Calculated properties

film of Mo2C (101) on Ru (0001), lattice match 3 by r2SCAN+rVV10 → work of separation W_sep 4.50 J/m^2, minimum interfacial distance 2.07 Å, Φ(Mo2C) − Φ(Ru) -0.840 eV
Ba3P4 (110)/TiO2 (110) [P4_2/mnm] junction by r2SCAN+rVV10 with HSE06 band edges → valence band lineup (Ba3P4 measured from TiO2) 2.74 eV, conduction band lineup (Ba3P4 measured from TiO2) 0.434 eV
Fm-3m NbC(100) on C2/c LuNbO4(110) by r2SCAN+rVV10 (remark: this method failed a lab check: work of separation) → work of separation W_sep 1.00 J/m^2
Ge2Sb2Te5 (0001)/MgB9N (10-11) junction by r2SCAN+rVV10 with HSE06 band edges → valence band lineup (Ge2Sb2Te5 measured from MgB9N) 1.04 eV, conduction band lineup (Ge2Sb2Te5 measured from MgB9N) -0.977 eV